Computed values

Calculations on the Mn-Pd-Sn compound MnPd$_{3}$Sn (space group C2/c, No. 15) with r²SCAN yield an average QTAIM charge of Mn of 0.92 e, an average QTAIM charge of Pd of -0.52 e and an average QTAIM charge of Sn of 0.64 e.
With HSE06, we obtain for iron titanium sulfide (FeTi$_{3}$S$_{6}$) (space group P-31c, No. 163) a calculated energy band gap of 0.84 eV.
Calculations on the Ru-Mo-Al compound Ru$_{2}$MoAl (space group P4/mmm, No. 123) with r²SCAN yield an average Bader volume of Ru of 18.7 Å^3, an average Bader volume of Mo of 13.2 Å^3 and an average Bader volume of Al of 5.0 Å^3.
Calculations on the Y-Ni-Rh compound YNi$_{4}$Rh$_{2}$ (space group I4/mmm, No. 139) with r²SCAN yield an average QTAIM charge of Y of 1.71 e, an average QTAIM charge of Ni of -0.19 e and an average QTAIM charge of Rh of -0.47 e.
Calculations on NiMoO$_{4}$ (nickel molybdate) (space group P2$_{1}$/c, No. 14) with r2SCAN+U yield a magnetic moment per atom of 0.00 μ_B/atom.
With r²SCAN, we obtain for aluminum tin oxide (AlSnO$_{3}$) (space group P-31m, No. 162) an Al-site V$_{zz}$ of 0.32 ×10²¹ V/m², an aluminum electric field gradient (EFG) asymmetry parameter of 0.00, a magnitude of e²qQ/h at the Al site of 1.15 MHz, a highest nuclear quadrupole resonance frequency of aluminum of 0.344 MHz, a Sn-site V$_{zz}$ of -8.82 ×10²¹ V/m² and a tin electric field gradient (EFG) asymmetry parameter of 0.00.
With r²SCAN, we obtain for Heusler Au$_{2}$CuAl a rigidity modulus of 29.3 GPa, a tensile modulus of 82.5 GPa, a transverse contraction ratio of 0.41, a volumetric mass density of 13.3 g/cm^3, a bulk modulus of 154 GPa and a universal anisotropy index A^U of 10.
With r²SCAN, we obtain for the Co-Au-Al compound CoAu$_{3}$Al$_{6}$ (space group P3m1, No. 156) an elastic modulus c$_{11}$ of 205 GPa, an elastic modulus c$_{12}$ of 107 GPa, an elastic modulus c$_{13}$ of 76.3 GPa, an elastic modulus c$_{33}$ of 229 GPa, an elastic modulus c$_{44}$ of 60.1 GPa and an elastic modulus c$_{14}$ of 16.8 GPa.
Calculations on the Mn-Pd-Pt compound MnPd$_{2}$Pt$_{5}$ (space group I4/mmm, No. 139) with r²SCAN yield a m(Mn) of 4.07 μB and a m(Pd) of 0.16 μB.
With r²SCAN, we obtain for RbIn(SeO$_{3}$)$_{2}$ (space group Pnma, No. 62) a pressure coefficient of the band gap dE_g/dP of 33.0 meV/GPa, a calculated volume deformation potential of the band gap a$_{V}$ of -0.97 eV, a calculated logarithmic volume derivative of the minimum direct bandgap of -0.97 eV and a bulk modulus of 29.4 GPa.
Calculations on bismuth tin sulfide (Bi$_{4}$SnS$_{7}$) (space group P-3m1, No. 164) with r2SCAN+rVV10 yield an energy spacing of the two uppermost valence bands of 0.14 eV.
With r2SCAN+rVV10, we obtain for CsCeCoS3 (space group Cmcm) a μ_0M_s of 0.14 T and a spin polarization ratio at the Fermi level of -100 %.